First-principles data

With DFT-PBEsol, we obtain for monoclinic Y2ZnAl6 (space group C2/m, no. 12) (remark: doubtful: it relaxed to a cell whose proportions differ from the given one's by over 8%) an elastic Debye temperature of 447.7 K.
With DFT-PBEsol, we obtain for rhombohedral AgYSSe (space group R3m, no. 160) an elastic Debye temperature of 218.2 K.
Calculations on orthorhombic V2Cu3Pd3 (space group C222, no. 21) with MACE-MPA-0 (machine-learned potential) (remark: not the ground state) yield an elastic Debye temperature of 378.7 K.
Calculations on rhombohedral ZrCoSi2 (space group R-3m, no. 166) with DFT-HSE06 yield an elastic Debye temperature of 559.6 K.
With r2SCAN+rVV10, we obtain for tetragonal In2GeF4 (space group I4/mmm, no. 139) an elastic Debye temperature of 243.7 K.
With DFT-HSE06, we obtain for orthorhombic Y2ZnSi2 (space group Immm, no. 71) an elastic Debye temperature of 429.5 K.
Calculations on Fe4CoNiB4 (space group C2/m) with PET-OMat-S (machine-learned potential) yield an elastic Debye temperature of 647.4 K.
With DFT-PBEsol, we obtain for trigonal KRhS2 (space group P-3m1, no. 164) an elastic Debye temperature of 361.7 K.